Calculated properties

Q: What does GAM give for Ti2Ag [I4/mmm] (-2% uniaxial strain along [100])?
A: The density of states within about 0.2 eV of the Fermi energy is 0.858 states/eV per atom, the avg. Fermi velocity v<sub>F</sub> is 2.836 10⁵ m/s, the strain energy is 3.662 meV/atom and the uniaxial tensile stress (negative in compression) is -2.357 GPa.